| crystal | symmetry | system | theory | minimum optical phonon frequency ω_min at the Γ point (imaginary modes negative) [1/cm] |
|---|---|---|---|---|
| hexagonal Ni2Ge | #194 | -1% (11-20) biaxial strain | r2SCAN | 92.24 |
| trigonal SnGeSi4 | #156 | - | PET-OMAD-S (machine-learned potential) | 52.36 |